Q: What does PBEsol+D3(BJ) give for Na₂TlBiI₃Br₃ (P1) (remark: doubtful: it includes the strain energy of another functional's geometry)?
A: The E_mix (ref. Na₂TlBiI₆ and Na₂TlBiBr₆, both R3) is 11.17 meV/atom.